{"formula": "rutile-phase TiO2 containing 1 Dy and 1 Ta in place of Ti atoms per 8 formula units", "case": "minimum-energy configuration among those examined, no residual stress, sp. gr. Cm", "xc": "r2SCAN+rVV10", "remark": "not checked against measurements", "Δr_max(O) from the ideal site [Å]": 0.25}